First-principles data

Task: estimate the transition-state theory on HSE06-D3(BJ)//r²SCAN+rVV10 with a ωB97M-V cluster correction result for the reaction O-H* + WCl6 → O-WCl5* + HCl (first ligand exchange) on α-cristobalite SiO2(101) slab with 4.9 single Si–OH groups per square nanometer of surface (cell area 1.63 nm²) (remark: r2SCAN+rVV10 missed its lab check on barriers; a lower path may exist; this method's largest rise lies between other states).
Answer: log_10 k(300 °C) for barrier crossing by the adsorbed reactant (k in s⁻¹) 6.3 and log_10 k(400 °C) for barrier crossing by the adsorbed reactant (k in s⁻¹) 7.1

Task: estimate the transition-state theory on rev-vdW-DF2//r²SCAN+rVV10 result for the reaction SnH2* → SnH* + H* (decomposition of an adsorbed fragment; the group's H moves to a surface Ge atom that is bonded to its site) bridging neighbouring atoms of two dimers in one row (Ge and Ge) on otherwise bare Ge(001)-(2×1) (2.56 nm² supercell) (remark: r2SCAN+rVV10 missed its lab check on barriers; a state with two lone dangling bonds may have a lower, spin-polarized form; the surface rearranged as it relaxed).
Answer: log10 of the rate coefficient for crossing the barrier, in s⁻¹, at 300 °C 8.0, log10 of the rate coefficient for crossing the barrier, in s⁻¹, at 400 °C 8.7 and log10 of the rate coefficient for crossing the barrier, in s⁻¹, at 500 °C 9.2

Q: What does transition-state theory on rev-vdW-DF2//r²SCAN+rVV10 give for the reaction Si-H* + W(NtBu)2(NMe2)2 → Si-NMe2* + WH(NtBu)2(NMe2) (ligand's swap with surface hydrogen) on Si(100)-2×1 slab with the dangling bond of every dimer atom saturated by one H (cell area 1.18 nm²) (remark: not checked against measurements)?
A: The log_10 k(100 °C) for barrier crossing by the adsorbed reactant (k in s⁻¹) is -0.2, the log_10 k(200 °C) for barrier crossing by the adsorbed reactant (k in s⁻¹) is 2.4, the log_10 k(300 °C) for barrier crossing by the adsorbed reactant (k in s⁻¹) is 4.1 and the log_10 k(400 °C) for barrier crossing by the adsorbed reactant (k in s⁻¹) is 5.2.

Task: estimate the transition-state theory on HSE06-D3(BJ)//r²SCAN+rVV10 with a ωB97M-V cluster correction result for the reaction N-SiH2(NEt2)* + NH2 → N-SiH(NH2)(NEt2)* + H (ligand's substitution by a radical; following N-H* + SiH2(NEt2)2 → N-SiH2(NEt2)* + HNEt2; the grafted Si is bonded to one NH of the surface) on β-Si3N4(0001) bearing 6.0 NH2 groups and 6.0 NH groups per nm² (1.50 nm² supercell) (remark: not checked against measurements; a barrierless path may exist; a higher saddle may lie on the way; a lower path may exist; an electron probably moves on adsorption; the surface has already gained unpaired spins).
Answer: base-10 logarithm of the rate constant (s⁻¹) at 100 °C, with the adsorbed state as the initial state 5.9, base-10 logarithm of the rate constant (s⁻¹) at 200 °C, with the adsorbed state as the initial state 7.4, base-10 logarithm of the rate constant (s⁻¹) at 300 °C, with the adsorbed state as the initial state 8.5 and base-10 logarithm of the rate constant (s⁻¹) at 400 °C, with the adsorbed state as the initial state 9.2